Simulation summary

At the r²SCAN level, Pd2Cu2Co (space group #156) (at 16 GPa) shows a calculated energy gap of 0.00 eV.

At the r2SCAN+SOC level, Ga3PtSc2 (space group #156) shows a mean density of states in a window of roughly ±0.2 eV centred on E_F of 0.518 states/eV per atom.

At the r²SCAN level, SrRhZn (space group P-6m2) shows an electron-phonon resistivity at 300 K of 8.3 micro-ohm cm.

At the r²SCAN level, SnMgK2Se4 (space group #82) shows a lowest zone-centre optic mode frequency (negative when imaginary) of 46.27 cm⁻¹, a relative permittivity ε_r (electronic contribution, averaged over directions) of 4.427, a directionally averaged long-wavelength refractive index of 2.104 and a n_e − n_o of -0.065.

At the r²SCAN level, SiTeS (space group #24) shows a formation energy per atom of -0.39 eV atom⁻¹.

According to GGA-PBEsol, MnRhPtZn (space group F-43m) has a θ_D^el of 358.2 K.

According to MACE-MPA-0 (machine-learned potential), AlCu2Sr2 (space group #71) (remark: without LO-TO splitting) has an ω_max(Γ) of 281 cm⁻¹.

At the PET-OMAD-S (machine-learned potential) level, MoV (space group #221) shows a formation energy per atom of -0.13 eV atom⁻¹.

At the r²SCAN level, Ga2SeTe2 (space group #9) (-1.5% biaxial strain in the (010) plane) shows a unit-cell parameter a of 12.27 Å, a length of lattice vector b of 7.163 Å, a cell length c of 7.852 Å, a theoretical density of 5.303 g/cm3, a mean nearest-neighbour (NN) spacing of 2.468 Å and a d_min(Ga–first shell) of 2.353 Å.

At the r²SCAN level, NiCoGe2Si2 (space group #166) shows a unit-cell parameter a of 3.864 Å, a cell length c of 19.13 Å, a theoretical density of 6.426 g/cm3 and a mean nearest-neighbour (NN) spacing of 2.341 Å.

At the GGA-PBEsol level, V2Se5 (space group #15) shows a theoretical density of 5.812 g/cm3, a mean nearest-neighbour (NN) spacing of 2.395 Å, a unit-cell parameter a of 15.55 Å, a length of lattice vector b of 6.077 Å, a cell length c of 6.201 Å and a lattice angle β of the conventional cell of 104.3 deg.

According to GGA-PBEsol, β-Ge3N4 (space group #176) (at 15 GPa) has an atomic volume of 11.5 A^3/atom.

According to MVS, K2InBiBr6 (space group R3) has a m_e* of 0.61 m₀.

According to r²SCAN, CoLuPO (space group #129) (+1.5% biaxial strain in the (001) plane) has a unit-cell parameter a of 3.828 Å, a cell length c of 7.633 Å, a theoretical density of 8.338 g/cm3, a mean nearest-neighbour (NN) spacing of 2.197 Å, a d_min(P–first shell) of 2.200 Å and a longest P bond length in the first coordination shell of 2.200 Å.

At the rVV10 level, ZrSHCl (space group #160) (-1.2% uniaxial strain along [1-100]) (remark: without LO-TO splitting) shows an ω_max(Γ) of 1338 cm⁻¹.

According to N12, Ti2Sn (space group I4/mmm) has a mean density of states in a window of roughly ±0.2 eV centred on E_F of 1.079 states/eV per atom, a mean Fermi speed of 1.828 10⁵ m/s, a directionally averaged bare plasma frequency of 2.533 eV, a Drude ħω_p (ab-plane component) of 2.303 eV, an intraband plasma frequency ω_p (E ∥ c) of 2.939 eV and a direction-averaged ρλ of 16.54 10⁻¹⁶ Ω m².

At the r²SCAN level, InAgAt4 (space group #82) (-0.8% biaxial strain in the (001) plane) shows a calculated direct gap E_g,dir of 1.644 eV.

According to AM05, Ga4AlSb5 (space group I-4m2) has a calculated direct gap E_g,dir of 0.209 eV. In experiments on Al0.2Ga0.8Sb (alloy, F-43m), the band gap is 0.94 eV (300 K, cast ingot, p-type 8.6e17 to 2.8e18 cm-3, optical).

At the r²SCAN level, TaTi2N3 (space group Amm2) shows a mean density of states in a window of roughly ±0.2 eV centred on E_F of 0.672 states/eV per atom, a directionally averaged bare plasma frequency of 3.609 eV and a direction-averaged ρλ of 11.37 10⁻¹⁶ Ω m².

At the PBEsol+D3 level, GaCuCa2 (space group #225) shows a mean density of states in a window of roughly ±0.2 eV centred on E_F of 0.628 states/eV per atom and a mean Fermi speed of 5.935 10⁵ m/s.

According to GGA-PBEsol, CdMgNa2As2 (space group #115) has a modulus of rigidity (Hill average) of 20.35 GPa, a Hill Young's modulus E_H of 51.35 GPa, an elastic tensor component C11 of 80.63 GPa, an elastic tensor component C12 of 9.01 GPa and an elastic tensor component C13 of 19.55 GPa.

According to HSE, NiCoAs (space group #189) has an atomic volume of 11.6 A^3/atom.

At the LAK level, InTaTiC (space group #186) (on the lattice of TiVInC) shows a mean density of states in a window of roughly ±0.2 eV centred on E_F of 0.323 states/eV per atom.

According to rMS-RPBEl, L12 GaFe3 (+3% shear strain between [001] and [110]) has a mean density of states in a window of roughly ±0.2 eV centred on E_F of 0.416 states/eV per atom, a mean Fermi speed of 3.148 10⁵ m/s, a spin polarisation near the Fermi level of -56.98 %, a maximum spin magnetic moment on a single atom of 2.433 Bohr magnetons, a strain energy of 4.701 meV per atom and a τ of 4.172 GPa. In experiments on unstrained GaFe3 (Fm-3m), the ordered moment is 2.18 μB (for Fe, 298 K, site D).